Simulation summary

compound & space group & case & method & remark & energy of formation [eV] \\
\hline
Ca$_{3}$SiO$_{5}$ & #186 & neutral vacant O site (Va$_{O}$) (site 3 of 3), 36-site supercell, all Δμ = 0 relative to the elemental phases & HSE06 hybrid DFT & - & 6.0 \\
TaMoS$_{3}$Se & #164 & neutral vacant S site (Va$_{S}$) (site 1 of 3), 36-site supercell, all Δμ = 0 relative to the elemental phases & rMS-RPBEl & doubtful: it includes the strain energy of another functional's geometry & 2.9 \\
YbAl$_{2}$Si$_{2}$ & #164 & neutral vacant Al site (Va$_{Al}$), 30-site supercell, all Δμ = 0 relative to the elemental phases & mBEEF & doubtful: it includes the strain energy of another functional's geometry & 3.1 \\
WMo2VSe8 & Pmm2 & neutral W interstitial, 24-atom cell, from the pure elements & DFT-LDA & doubtful: it includes the strain energy of another functional's geometry & 3.9 \\
Y$_{2}$ScGaN$_{4}$ & #12 & neutral Ga-on-Y antisite defect (Ga$_{Y}$), 32-site supercell, all Δμ = 0 relative to the elemental phases & MACE-MPA-0+D3(BJ) (machine-learned potential) & - & 3.3 \\
Ba$_{3}$Er$_{2}$O$_{5}$Cl$_{2}$ & #139 & neutral vacant O site (Va$_{O}$) (6-fold site), 24-site supercell, all Δμ = 0 relative to the elemental phases & r2SCAN meta-GGA & doubtful: the cell isn't fully relaxed & 7.8 \\
Zr2TiPdTe8 & - & neutral Ti-on-Zr antisite (site 1 of 2) in a sheet, 36-atom cell, from the pure elements & DFT (PBEsol) & - & 0.6 \\
Sc$_{2}$RhGeSi & #12 & neutral vacant Ge site (Va$_{Ge}$), 30-site supercell, all Δμ = 0 relative to the elemental phases & DFT (PBEsol) & - & 3.2 \\
NiMoF$_{6}$ & #148 & neutral interstitial Cu atom (Cu$_{i}$), 32-site supercell, all Δμ = 0 relative to the elemental phases & r2SCAN meta-GGA & - & 1.8 \\
BaIrRhP$_{2}$ & #119 & neutral vacant Ba site (Va$_{Ba}$), 25-site supercell, all Δμ = 0 relative to the elemental phases & r2SCAN meta-GGA & - & 2.4 \\
PtPdS$_{4}$ & #14 & neutral vacant S site (Va$_{S}$) (next to 2 Pt and 1 S), 24-site supercell, all Δμ = 0 relative to the elemental phases & rVV10 & - & 2.8 \\
YZr$_{3}$N$_{4}$ & #65 & neutral vacant N site (Va$_{N}$) (next to 1 Y and 5 Zr), 32-site supercell, all Δμ = 0 relative to the elemental phases & DFT (PBEsol) & - & 3.6 \\
Tl2PtCl5Br & I4mm & neutral H interstitial, 36-atom cell, from the pure elements & DFT (PBEsol) & - & 0.6 \\
Zr$_{10}$Ga$_{3}$Bi$_{3}$ & #189 & neutral Ga-on-Zr antisite defect (Ga$_{Zr}$) (next to 3 Bi, 2 Ga and 10 Zr), 32-site supercell, all Δμ = 0 relative to the elemental phases & TM & doubtful: it includes the strain energy of another functional's geometry & 0.8 \\
MnAgIn2Se4 & I-42m & neutral In vacancy, 32-atom cell, from the pure elements & DFT (PBEsol) & - & -0.1 \\
Zr$_{6}$B$_{2}$CS$_{3}$ & #2 & neutral vacant S site (Va$_{S}$) (site 1 of 2), 36-site supercell, all Δμ = 0 relative to the elemental phases & SevenNet-l3i5 (machine-learned potential) & - & 3.4 \\
NbMnRuIr & #216 & neutral Ir-on-Ru antisite defect (Ir$_{Ru}$), 32-site supercell, all Δμ = 0 relative to the elemental phases & DFT (PBEsol) & - & -0.2 \\
Mg2IrAl3 & R-3m & neutral Ir vacancy, 24-atom cell, from the pure elements & MS-PBEl & doubtful: it includes the strain energy of another functional's geometry & 2.3 \\
PdZrF$_{6}$ & #148 & neutral vacant Pd site (Va$_{Pd}$), 32-site supercell, all Δμ = 0 relative to the elemental phases & DFT (PBEsol) & - & 0.8 \\
ZrNi$_{2}$Zn$_{3}$ & #191 & neutral vacant Zr site (Va$_{Zr}$), 36-site supercell, all Δμ = 0 relative to the elemental phases & DFT-LDA & doubtful: it includes the strain energy of another functional's geometry & 4.5 \\
Ta$_{2}$MoVS$_{8}$ & #25 & neutral vacant S site (Va$_{S}$) (next to 1 Mo and 2 Ta), 24-site supercell, all Δμ = 0 relative to the elemental phases & PET-OMat-S (machine-learned potential) & doubtful: it includes the strain energy of another functional's geometry & 2.7 \\
Ga$_{6}$PAs$_{3}$Sb$_{2}$ & #21 & neutral As-on-Ga antisite defect (As$_{Ga}$) (next to 2 As and 2 Sb), 24-site supercell, all Δμ = 0 relative to the elemental phases & r2SCAN meta-GGA & - & 1.9 \\
Y$_{2}$Rh$_{3}$PdIn$_{2}$ & #156 & neutral In-on-Pd antisite defect (In$_{Pd}$), 32-site supercell, all Δμ = 0 relative to the elemental phases & DFT (PBEsol) & - & 0.5 \\
Y$_{2}$PdGa$_{7}$ & #115 & neutral Ga-on-Y antisite defect (Ga$_{Y}$), 30-site supercell, all Δμ = 0 relative to the elemental phases & optB88-vdW & doubtful: it includes the strain energy of another functional's geometry & 2.4 \\
ordered Si$_{0.5}$Ge$_{0.5}$ & #1 & neutral Si-on-Ge antisite defect (Si$_{Ge}$) (site 4 of 7), 28-site supercell, μ_Si at the Si-rich limit & HSE06 hybrid DFT & doubtful: it includes the strain energy of another functional's geometry & 0.0 \\
InGa$_{2}$TeSe$_{2}$ & #1 & neutral vacant In site (Va$_{In}$) (next to 1 Ga and 3 Se), 36-site supercell, all Δμ = 0 relative to the elemental phases & PET-OMat-S+D3(BJ) (machine-learned potential) & - & 2.2 \\
In5AlP5As & Cm & neutral O interstitial, 36-atom cell, from the pure elements & HSE06 hybrid DFT & - & -2.3 \\
Ti$_{4}$Ir$_{3}$ & #2 & neutral vacant Ir site (Va$_{Ir}$) (site 2 of 3), 28-site supercell, μ_Ti at the Ti-rich limit & r2SCAN meta-GGA & - & 0.3 \\
Nb8As3P5 & Cmm2 & neutral P-on-As antisite (site 1 of 2), 32-atom cell, from the pure elements & r2SCAN meta-GGA & - & -0.7 \\
L11 PdAg & R-3m & neutral Ag-on-Pd antisite, 32-atom cell, Pd-rich & HSE06 hybrid DFT & doubtful: it includes the strain energy of another functional's geometry & 0.2 \\
Mg$_{2}$CdZnO$_{4}$ & #123 & neutral vacant Zn site (Va$_{Zn}$), 32-site supercell, all Δμ = 0 relative to the elemental phases & DFT-LDA & doubtful: it includes the strain energy of another functional's geometry & 3.4 \\
In2Ga2Al3Sb7 & Imm2 & neutral Ga-on-In antisite, 28-atom cell, from the pure elements & DFT (PBEsol) & - & -0.1 \\